Calculated properties

SCAN run on cubic ordered Zn0.75Hg0.25Te [P-43m] (remark: doubtful: it includes the strain energy of another functional's geometry) finished: enthalpy of mixing ΔH_mix from the F-43m end members HgTe and ZnTe = 8.998 meV/atom